Task: estimate the r2SCAN+rVV10 result for a surface Al atom (bonded to 3 N and F; 1.8 Å below the adsorbate-free surface's top heavy atom) beside reacted SiH2Cl2 (split into ClH2Si (on Al and F) and Cl (on Al)) on AlN(0001) with 3/4 ML of F (1 ML = one per top-layer Al atom) (1.00 nm⁻² coverage) (remark: the slab has an unscreened polarization field; other products may be lower).
Answer: smallest bond length d(Al–N) 1.87 Å, maximum Al–N bond length 1.91 Å and bond length d(Al-F) 1.92 Å